Calculations on trigonal CdZn<sub>3</sub>Se<sub>3</sub>Te [P3m1] with PET-MAD-S 1.6 (machine-learned potential) yield a ΔH<sub>f</sub> of -0.74 eV atom⁻¹. With rVV10, we obtain for monoclinic ordered SnS<sub>1.5</sub>Te<sub>0.5</sub> [C2/m] a ΔH<sub>f</sub> of -0.35 eV atom⁻¹. With rev-vdW-DF2, we obtain for tetragonal WPtAu [P4/nmm] (remark: doubtful: it includes the strain energy of another functional's geometry) a ΔH<sub>f</sub> of -0.12 eV atom⁻¹. Calculations on TiMo2GaC2 [P63/mmc] with PET-OMAD-S (machine-learned potential) yield a ΔH<sub>f</sub> of -0.53 eV atom⁻¹. With hybrid DFT (HSE06), we obtain for tetragonal Ca<sub>2</sub>NiN<sub>2</sub> [I4/mmm] a ΔH<sub>f</sub> of -0.76 eV atom⁻¹. With optB86b-vdW, we obtain for tetragonal AgZn<sub>2</sub>AlSe<sub>4</sub> [I-42m] a ΔH<sub>f</sub> of -0.63 eV atom⁻¹. Calculations on hexagonal Na<sub>3</sub>Sr<sub>3</sub>P<sub>2</sub>Sb [P-62m] with r²SCAN+D3(BJ) yield a ΔH<sub>f</sub> of -1.01 eV atom⁻¹. With DFT (r2SCAN), we obtain for cubic Zn<sub>2</sub>SiS<sub>4</sub> [Fd-3m] a ΔH<sub>f</sub> of -0.66 eV atom⁻¹. With DFT (PBEsol), we obtain for tetragonal BaMgW<sub>2</sub>O<sub>8</sub> [I-4m2] a ΔH<sub>f</sub> of -2.37 eV atom⁻¹. Calculations on Li2HgS2 [I4/mmm] with BEEF-vdW yield a ΔH<sub>f</sub> of -0.80 eV atom⁻¹. With DFT (LDA), we obtain for tetragonal FeNi<sub>2</sub>MgN [P4/mmm] (remark: doubtful: it includes the strain energy of another functional's geometry) a ΔH<sub>f</sub> of -0.30 eV atom⁻¹. With MACE-MPA-0 (machine-learned potential), we obtain for cubic WMoCoAl [F-43m] a ΔH<sub>f</sub> of -0.05 eV atom⁻¹. Calculations on trigonal SrBaCu<sub>2</sub>As<sub>2</sub> [P-3m1] with DFT (r2SCAN) yield a ΔH<sub>f</sub> of -0.93 eV atom⁻¹. Calculations on RuIrGeSi [P4mm] with SG4 yield a ΔH<sub>f</sub> of -0.42 eV atom⁻¹. Calculations on tetragonal Ba<sub>4</sub>Ca<sub>2</sub>HfO<sub>8</sub> [I4/mmm] with hybrid DFT (HSE06) yield a ΔH<sub>f</sub> of -2.82 eV atom⁻¹. With hybrid DFT (HSE06), we obtain for hexagonal Cd<sub>2</sub>Al [P-62m] a ΔH<sub>f</sub> of 0.15 eV atom⁻¹.